Computed values

Ti6CSb2 (Fm-3m), (101) surface, 14.3 Å film by PBEsol → workfunction 4.04 eV
intermetallic Rh3Ni2CuAl6(001) slab (C2/m, #12), 12.4 Å thin film by r2SCAN → workfunction 4.85 eV
intermetallic CaPd2Sn, (001) film, around 11 Å in thickness, indices relative to the ordered structure's axes, outermost Ca exchanged for Cd by PBEsol → workfunction 4.42 eV
intermetallic In8Sn3(110) slab (C2/m, #12), 4.3 Å thin film by r2SCAN → workfunction 4.16 eV
intermetallic Mg8La(110) slab (I4/mmm, #139), 20.3 Å thin film by r2SCAN+SOC → workfunction 3.40 eV
Zr3Se2 (I4/mmm), (100) surface, 5.5 Å film by HSE06 → workfunction 3.58 eV
Se(111) slab (Pm-3m, #221), 16.1 Å thin film by r2SCAN+D3(BJ)-ATM → workfunction 5.21 eV [measured: Se (phase not stated): work function 5.9 eV (clean surface in vacuum)]
CaSb (calcium antimonide) (R3m, #160), (11-20)-oriented surface, 7.2 Å thin film by PBEsol → workfunction 3.72 eV
Ba2Ag3Se2S2(100) slab (I4/mmm, #139), 4.8 Å thin film by BEEF-vdW → workfunction 4.04 eV
intermetallic Pd5AgZn4(101) slab (P4/mmm, #123), 11.4 Å thin film by SG4 → workfunction 4.10 eV
NbS2 (niobium sulfide) (P-6m2, #187), sheet, 3-layer by rVV10 → workfunction 6.25 eV
intermetallic ZrRhCuIn(110) slab (F-43m, #216), 11.3 Å thin film by MS-PBEl → workfunction 3.92 eV
Cs2Ge3Te5(010) slab (C2/m, #12), 8.7 Å thin film by SCAN+rVV10 → workfunction 4.28 eV
Ru2Co3 (C2/m), (100) surface, 7.2 Å film by LDA → workfunction 5.11 eV
PdPtGe (palladium platinum germanide) (P4/nmm, #129), (100)-oriented surface, 3.8 Å thin film by r2SCAN+SOC → workfunction 4.87 eV
PtSi (platinum silicide) (I4/mcm, #140), (110)-oriented surface, 11.6 Å thin film by HSE06 → workfunction 4.26 eV [measured: PtSi (Pnma): work function 5.4 eV (300 K)]
MgTi2Mo (P4/mmm), (110) surface, 6.8 Å film by PBEsol → workfunction 4.24 eV
Sc2TeS (P63/mmc), (11-20) surface, 7.6 Å film by r2SCAN+SOC → workfunction 3.36 eV
RhPt2Ge4 (rhodium platinum germanide) (C2/m, #12), (010)-oriented surface, 8.4 Å thin film by r2SCAN → workfunction 4.53 eV
intermetallic SrPtAuAl5(100) slab (Imm2, #44), 6.2 Å thin film by vdW-DF2 → workfunction 3.70 eV
intermetallic CaYPd4Al2(11-20) slab (P-6m2, #187), 4.3 Å thin film by mBEEF → workfunction 3.75 eV
MgCoAs (magnesium cobalt arsenide) (Pnma, #62), (110)-oriented surface, 6.7 Å thin film by r2SCAN (remark: doubtful) → workfunction 4.03 eV
HfV6Ge6 (hafnium vanadium germanide) (P6/mmm, #191), (10-11)-oriented surface, 11.7 Å thin film by r2SCAN → workfunction 4.42 eV
Ti3NbC2N2(11-20) slab (R3m, #160), 7.6 Å thin film by vdW-DF3-opt1 → workfunction 3.74 eV
intermetallic TiMnRh2(110) slab (P4/mmm, #123), 8.7 Å thin film by LDA → workfunction 4.85 eV
intermetallic WPt2Ni, (100) film, thickness ≈ 10 Å, indexed as {110} in the underlying tetragonal cell by WC → workfunction 5.07 eV
Sr2Ag2Ga (C2/c), (100) surface, 20.0 Å film by AM05 → workfunction 1.43 eV
intermetallic TiV2, (10-10) film, film thickness ~13 Å by optB88-vdW → workfunction 3.64 eV
Sr6Sb3O2, (101) film, thickness: approx. 15 Å, indexing: ordered cell by PBEsol → workfunction 3.05 eV
Hf4NO(110) slab (P21/c, #14), 9.3 Å thin film by mBEEF → workfunction 3.18 eV
Sc3Sb2S(11-20) slab (P-3m1, #164), 7.8 Å thin film by LDA → workfunction 3.94 eV
intermetallic Ti3AuAl2(100) slab (Cmmm, #65), 3.9 Å thin film by HSE06 → workfunction 3.84 eV